| crystal | space group | case | theory | remark | result |
|---|---|---|---|---|---|
| Li₅Mn₂BiP₂ | No. 139 | - | r2SCAN+rVV10 | - | crystal density 4.09 g/cm³; energy above the convex hull of competing phases 35 meV/atom; E_coh 3.13 eV atom⁻¹; total DOS at the Fermi energy 0.11 per eV per atom |
| CaHg2Tl | P4/mmm | - | r²SCAN | - | net spin moment 0.00 μB/atom |
| CdSi₅P₅Cl₂ | No. 156 | - | r2SCAN+rVV10 | - | ΔEf -0.44 eV atom⁻¹ |
| LiMgZrF₆ | No. 149 | - | r²SCAN | - | net spin moment 0.00 μB/atom |
| SrLaCu₂O₄ | No. 121 | - | PBE | - | mean atomic volume 13.7 Å³ per atom |
| CdI2-type VI2 | P-3m1 | - | r2SCAN+rVV10 | - | largest local moment 2.63 Bohr magnetons; magnetisation μ0M 0.00 T; E(lowest non-FM order) − E(FM) -7 meV per magnetic atom |
| PrPd₃O₄ | No. 223 | - | PBE | 4f levels left out | calculated Eg 0.00 eV |
| RbMoReAs₂ | No. 187 | - | HSE06 | - | calculated Eg^dir 0.62 eV |
| CuPdTeSe3 | Pc | - | r²SCAN | - | crystal density 6.71 g/cm³; energy above the convex hull of competing phases 30 meV/atom; E_coh 3.18 eV atom⁻¹; total DOS at the Fermi energy 0.40 per eV per atom |
| (110)-oriented Re₂Al surface | No. 139 | - | r²SCAN | - | E_vac − EF 4.74 eV |
| ZnMn₂O₃ | No. 9 | - | a study of an altermagnet's splitting in HSE06 (with r2SCAN's k-mesh correction) | from a coarse k-mesh | mean altermagnetic spin-splitting energy calculated with the HSE06 hybrid functional 0.075 eV |
| Sr₂ZnAs₂ | No. 59 | - | r²SCAN | - | mean atomic volume 27.1 Å³ per atom |
| VMnSb2 | P-3m1 | - | r2SCAN+rVV10 | - | ΔEf -0.21 eV atom⁻¹ |
| lutetium oxychloride | No. 129 | compare: structure | PBEsol against the same structure | - | ΔE (PBEsol) with respect to the trial's reported lower-lying structure 63 meV/atom |
| CrSn2 | C2/c | - | PBE | - | crystal density 7.80 g/cm³; energy above the convex hull of competing phases 131 meV/atom; E_coh 3.36 eV atom⁻¹; total DOS at the Fermi energy 0.83 per eV per atom |
| RbNaTiO3 | C2/c | - | r²SCAN | - | compression modulus 68 GPa |